DFT results

We ran a thermal average over PBEsol's bands (fitted to HSE06's, with spin-orbit coupling) on Al2Mg2SSe4 [No. 164] and found that its hole transport effective mass m*σ from HSE06 bands is 0.874 mₑ. When cubic perovskite CsH3Mg (carriers: holes) is calculated with a thermal average over PBEsol's bands (fitted to HSE06's), the hole transport effective mass m*σ from HSE06 bands is 0.678 mₑ. We ran a thermal average over PBEsol's bands (fitted to HSE06's) on lithium hydride [No. 194] (carriers: holes) and found that its hole transport effective mass m*σ from HSE06 bands is 0.475 mₑ. When NaS2Sc [No. 194] (carriers: holes) is calculated with a thermal average over PBEsol's bands (fitted to HSE06's, with spin-orbit coupling), the hole transport effective mass m*σ from HSE06 bands is 0.744 mₑ. When H3Li2Na [No. 36] (carriers: holes) is calculated with a thermal average over PBEsol's bands (fitted to HSE06's), the hole transport effective mass m*σ from HSE06 bands is 1.885 mₑ. When antifluorite Li2Te [Fm-3m] (carriers: holes) is calculated with a thermal average over PBEsol's bands (fitted to HSE06's, with spin-orbit coupling), the hole transport effective mass m*σ from HSE06 bands is 0.697 mₑ. When YHSe [P-6m2] (carriers: holes) is calculated with a thermal average over PBEsol's bands (fitted to HSE06's), the hole transport effective mass m*σ from HSE06 bands is 0.245 mₑ. When AgAu2CsS2 [No. 12] is calculated with a thermal average over PBEsol's bands (fitted to HSE06's), the hole transport effective mass m*σ from HSE06 bands is 0.508 mₑ. We ran a thermal average over PBEsol's bands (fitted to HSE06's, with spin-orbit coupling) on ordered Na0.5Li0.5AlTe2 [No. 82] (carriers: holes) and found that its hole transport effective mass m*σ from HSE06 bands is 0.698 mₑ. When Li2Ga2TeSe3 [C2] is calculated with a thermal average over PBEsol's bands (fitted to HSE06's, with spin-orbit coupling), the hole transport effective mass m*σ from HSE06 bands is 0.631 mₑ.